First-principles data

Crystal; Space group; Case; Theory; Remark; Result
WFe2Al; P4/mmm; -; DFT (PBEsol); -; "elastic constant C13 197.6 GPa; elastic constant C33 340.5 GPa; elastic constant C44 149.5 GPa; Poisson's ratio (Hill average) 0.297; longitudinal speed of sound in a polycrystal 6.028 km/s; transverse speed of sound in a polycrystal 3.241 km/s"
Bi3AsS6; Cmc21; Sb-on-Bi substitution (site 1 of 2), 8.33% Sb; hybrid DFT (HSE06); doubtful: the cells may differ in a second way, such as a distortion that only some of them made, so their differences needn't come from the stated change; "calculated widest gap near the Fermi level 1.932 eV; calculated gap between filled and empty levels 1.932 eV"